Calculated properties

gaseous ZrCl3(StBu), name: (tert-butanethiolato)trichlorozirconium; ωB97M-V without VV10//ωB97X-D3(BJ) (remark: not checked against measurements); average static electronic dipole polarizability 23.1 Å3
gaseous ScH2(NH2), name: amidodihydridoscandium; ωB97M-V without VV10//ωB97X-D3(BJ) (remark: not checked against measurements); average static electronic dipole polarizability 7.96 Å3
gaseous Ru(CO)3(NMe3), name: tricarbonyl(trimethylamine)ruthenium; ωB97M-V without VV10//ωB97X-D3(BJ) (remark: not checked against measurements); average static electronic dipole polarizability 19.7 Å3
gaseous Ge(SiCl3)Cl3, name: trichloro(trichlorosilyl)germane; ωB97M-V without VV10//ωB97X-D3(BJ) (remark: not checked against measurements); average static electronic dipole polarizability 20.4 Å3
gaseous BCl3(NCMe), name: (acetonitrile)trichloroboron; ωB97M-V without VV10//ωB97X-D3(BJ) (remark: not checked against measurements); average static electronic dipole polarizability 13.3 Å3
gaseous CH3, name: methyl radical; ωB97M-V without VV10//ωB97X-D3(BJ) (remark: not checked against measurements); average static electronic dipole polarizability 2.44 Å3
gaseous GeH(CF3), name: hydrido(trifluoromethyl)germanium; ωB97M-V without VV10//ωB97X-D3(BJ) (remark: not checked against measurements); average static electronic dipole polarizability 7.34 Å3
gaseous ZnMe2(NCMe), name: (acetonitrile)dimethylzinc; ωB97M-V without VV10//ωB97X-D3(BJ) (remark: not checked against measurements); average static electronic dipole polarizability 12.6 Å3
gaseous AlMe2(tBu), name: (tert-butyl)dimethylaluminium; ωB97M-V without VV10//ωB97X-D3(BJ) (remark: not checked against measurements); average static electronic dipole polarizability 15.4 Å3
gaseous RhCp(NMe3), name: (cyclopentadienyl)(trimethylamine)rhodium; ωB97M-V without VV10//ωB97X-D3(BJ) (remark: not checked against measurements); average static electronic dipole polarizability 20.6 Å3
gaseous NbI2, name: niobium diiodide; ωB97M-V without VV10//ωB97X-D3(BJ) (remark: not checked against measurements); average static electronic dipole polarizability 17.7 Å3
gaseous PbBr, name: lead monobromide; ωB97M-V without VV10//ωB97X-D3(BJ) (remark: not checked against measurements); average static electronic dipole polarizability 11.8 Å3
gaseous Cr(CO)5, name: pentacarbonylchromium; ωB97M-V without VV10//ωB97X-D3(BJ) (remark: not checked against measurements); average static electronic dipole polarizability 16.8 Å3
gaseous AuCl, name: gold monochloride; ωB97M-V without VV10//ωB97X-D3(BJ) (remark: not checked against measurements); average static electronic dipole polarizability 6.71 Å3
gaseous Ir(O)H, name: hydridooxoiridium; ωB97M-V without VV10//ωB97X-D3(BJ) (remark: not checked against measurements); average static electronic dipole polarizability 6.70 Å3
gaseous IrMeF3, name: trifluoro(methyl)iridium; ωB97M-V without VV10//ωB97X-D3(BJ) (remark: not checked against measurements; a ground state's spin is unsure); average static electronic dipole polarizability 8.32 Å3
gaseous W(CO)5, name: pentacarbonyltungsten; ωB97M-V without VV10//ωB97X-D3(BJ) (remark: not checked against measurements); average static electronic dipole polarizability 19.6 Å3
gaseous BH3(NH3), name: amminetrihydridoboron; ωB97M-V without VV10//ωB97X-D3(BJ) (remark: not checked against measurements); average static electronic dipole polarizability 4.76 Å3
gaseous SnMe2, name: dimethyltin; ωB97M-V without VV10//ωB97X-D3(BJ) (remark: not checked against measurements); average static electronic dipole polarizability 11.2 Å3
gaseous SiMe3(acac), name: (acetylacetonato)trimethylsilane; ωB97M-V without VV10//ωB97X-D3(BJ) (remark: not checked against measurements); average static electronic dipole polarizability 19.9 Å3
gaseous RhMeF2, name: difluoro(methyl)rhodium; ωB97M-V without VV10//ωB97X-D3(BJ) (remark: not checked against measurements); average static electronic dipole polarizability 7.37 Å3
gaseous Si(NH2)3, name: triamidosilicon; ωB97M-V without VV10//ωB97X-D3(BJ) (remark: not checked against measurements); average static electronic dipole polarizability 9.52 Å3
gaseous WF6(SMe2), name: (dimethyl sulfide)hexafluorotungsten; ωB97M-V without VV10//ωB97X-D3(BJ) (remark: not checked against measurements); average static electronic dipole polarizability 14.3 Å3
gaseous SiOCl2, name: dichlorooxosilicon; ωB97M-V without VV10//ωB97X-D3(BJ) (remark: not checked against measurements); average static electronic dipole polarizability 7.94 Å3